{"formula": "orthorhombic Cd4Te3S", "sg": "Pmm2, No. 25", "case": "(010) surface, outermost layer CdTe, subsurface CdTe and CdS, from the bulk band edges", "xc": "HSE06 hybrid DFT", "valence band maximum below the vacuum level [eV]": 5.64}
{"formula": "C2H6N4O4PRb", "sg": "Fdd2", "case": "(010) surface, ending in H (out of NH) over NH (out of NH2), CO, O, H (out of NH2), NH, RbP, N (out of NH) and NH2, from the bulk band edges", "xc": "r2SCAN+rVV10", "valence band maximum below the vacuum level [eV]": 5.91}